Computed values

## SrCaZn2Te2O10 (No. 5)
SevenNet-0 (machine-learned potential) results
remark: doubtful: the cell and its end members may not have kept one structure
ΔH_mix relative to CaZnTeO5 (C2/c) and SrZnTeO5 (C2/c): -0.446 meV atom⁻¹